First-principles data

Pca2₁ Hf₀.₅Zr₀.₅O₂ with Y on 6.25% and Ta on 6.25% of the cation sites, (001) film at -2% biaxial strain, one quasi-random Hf14Zr14Y2Ta2O64 cell, uniform polarization reversal with the polar and spacer layers swapping roles by r2SCAN+rVV10 -> mean distance moved by the anions relative to the cations 0.599 Å, average effective charge carried by an anion during switching -2.04 e
wurtzite GaN with 33.3% Lu on the cation sublattice, (0001) film at +3% biaxial strain, one quasi-random Ga32Lu16N48 cell, uniform polarization reversal through the layered hexagonal structure by r2SCAN+rVV10 -> mean distance moved by the anions relative to the cations 0.988 Å, average effective charge carried by an anion during switching -3.16 e
Pca2₁ ZrO₂ with Mg on 6.25% and Ta on 12.5% of the cation sites, stress-free, one quasi-random Zr26Ta4Mg2O64 cell, uniform polarization reversal with oxygen crossing the cation planes, through Pbcm by r2SCAN+rVV10 -> mean distance moved by the anions relative to the cations 0.714 Å, average effective charge carried by an anion during switching -2.02 e
Ba-doped polar orthorhombic HfO₂ (Pca2₁) with Ba on 6.25% of cation sites and charge-compensating vacancies on 3.12% of O sites, (001) film at -2% biaxial strain, one quasi-random Hf30Ba2O62 cell, uniform polarization reversal with oxygen crossing the cation planes, through Pbcm by r2SCAN+rVV10 -> mean distance moved by the anions relative to the cations 0.626 Å, average effective charge carried by an anion during switching -2.00 e
wurtzite ZnO with Se on 8.33% of the anion sites, stress-free, Zn48O44Se4 cell, uniform polarization reversal through the layered hexagonal structure by r2SCAN+rVV10 -> mean distance moved by the anions relative to the cations 1.283 Å, average effective charge carried by an anion during switching -1.97 e
Al-doped polar orthorhombic HfO₂ (Pca2₁) with Al on 12.5% of cation sites and charge-compensating vacancies on 3.12% of O sites, (111) film at -2% biaxial strain, one quasi-random Hf28Al4O62 cell, uniform polarization reversal with the polar and spacer layers swapping roles by r2SCAN+rVV10 (remark: a more distorted form of the stress-free polar phase is lower) -> mean distance moved by the anions relative to the cations 0.403 Å, average effective charge carried by an anion during switching -1.95 e
polar orthorhombic (Pca21) HfO2 with Gd on 6.25% of the cation sites and compensating vacancies on 1.56% of the O sites, (111) film at -3% biaxial strain, one quasi-random Hf30Gd2O63 cell, uniform polarization reversal with oxygen crossing the cation planes, through Pbcm by r2SCAN+rVV10 -> mean distance moved by the anions relative to the cations 0.660 Å, average effective charge carried by an anion during switching -2.03 e
wurtzite ZnO with 8.33% Ca on the cation sublattice, (0001) film at +2% biaxial strain, one quasi-random Zn44Ca4O48 cell, uniform polarization reversal through the layered hexagonal structure by r2SCAN+rVV10 -> mean distance moved by the anions relative to the cations 1.051 Å, average effective charge carried by an anion during switching -2.07 e
wurtzite ZnO with 8.33% Cd on the cation sublattice, (0001) film at 0% biaxial strain, one quasi-random Zn44Cd4O48 cell, uniform polarization reversal through the layered hexagonal structure by r2SCAN+rVV10 -> mean distance moved by the anions relative to the cations 1.252 Å, average effective charge carried by an anion during switching -2.00 e
polar orthorhombic Hf₀.₇₅Zr₀.₂₅O₂ with Ti substituting for 3.12% of the cations, stress-free, one quasi-random Hf23Zr8TiO64 cell, uniform polarization reversal with oxygen crossing the cation planes, through Pbcm by r2SCAN+rVV10 -> mean distance moved by the anions relative to the cations 0.692 Å, average effective charge carried by an anion during switching -2.04 e
Pca2₁ HfO₂ with La on 6.25% and Ta on 6.25% of the cation sites, (001) film at 0% biaxial strain, one quasi-random Hf28La2Ta2O64 cell, uniform polarization reversal through the tetragonal structure by r2SCAN+rVV10 (remark: the tetragonal structure is distorted) -> mean distance moved by the anions relative to the cations 0.558 Å, average effective charge carried by an anion during switching -1.95 e
polar orthorhombic (Pca21) HfO2 with La on 6.25% of the cation sites and compensating vacancies on 1.56% of the O sites, (111) film at -1% biaxial strain, one quasi-random Hf30La2O63 cell, uniform polarization reversal with oxygen crossing the cation planes, through Pbcm by r2SCAN+rVV10 -> mean distance moved by the anions relative to the cations 0.676 Å, average effective charge carried by an anion during switching -2.05 e